DFT results

compound  symmetry  case  measured  theory  result
B1 Ba3 O3 P1(11-24) surface  P63/mmc  -  -  DFT (r2SCAN)  surface formation energy 0.66 J/m²
Hf8Cu5Pb2  Cmmm  -  -  DFT (r2SCAN)  net magnetization 0.00 μB per atom
Au5 Zn1(151) surface  Cmmm  -  -  DFT (r2SCAN)  surface formation energy 0.90 J/m²
Ag2 Ca5 Sb1  I4/mcm  -  -  r²SCAN+rVV10  ρ 3.81 g/cm³; energy above the convex hull of competing phases 33 meV/atom; energy of cohesion 3.05 eV atom⁻¹; total density of states (TDOS) at EF 0.49 per eV per atom
C1 Si1  Pnnm  -  C1 Si1 (6H): band gap = 3.0 eV (indirect, approximate)  DD-RSH-CAM  calculated Eg 3.52 eV
Hf6Sn2C5  R-3m  (0001) surface  -  r²SCAN+rVV10  electron work function 5.19 eV
Ba2 O6 Sr1 Te1  C2/m  -  -  hybrid DFT (HSE06)  calculated direct band gap 5.50 eV
RbCa2Cl5  C2/m  (001) surface  -  r²SCAN+rVV10  surface formation energy 0.10 J/m²
As1 B2 P1  I-42d  -  -  hybrid DFT (HSE06)  calculated Eg 1.85 eV
Li2C5O5·2H2O  C2/c  -  -  r²SCAN+rVV10  ρ 1.83 g/cm³; energy above the convex hull of competing phases 177 meV/atom; energy of cohesion 5.05 eV atom⁻¹
Li7BiTe2  I4/mmm  -  -  r²SCANh  calculated Eg 1.67 eV
Hf6N  R-3  -  -  DFT (r2SCAN)  enthalpy of formation -0.61 eV atom⁻¹
Co1 Ga8 Pt7 Ta8  F-43m  -  -  DFT (r2SCAN)  net magnetization 0.00 μB per atom
WMoO6  Pc  (010) surface  -  DFT (r2SCAN)  surface formation energy 0.31 J/m²
Hf1 Mg1 O3  R-3  -  -  hybrid DFT (HSE06)  calculated direct band gap 6.78 eV; calculated band gap including spin-orbit coupling 6.74 eV
As2 Ru2 Sr1  I4/mmm  -  -  DFT (r2SCAN)  ρ 7.34 g/cm³; energy above the convex hull of competing phases -117 meV/atom; energy of cohesion 4.79 eV atom⁻¹; total density of states (TDOS) at EF 0.33 per eV per atom